| compound | symmetry | method | E_f [eV atom⁻¹] |
|---|---|---|---|
| tungsten titanium silicide (W3TiSi5) | Cm | rev-vdW-DF2 | -0.27 |
| hexagonal ReB2 | P63/mmc | MACE-MPA-0 (machine-learned potential) | -0.44 |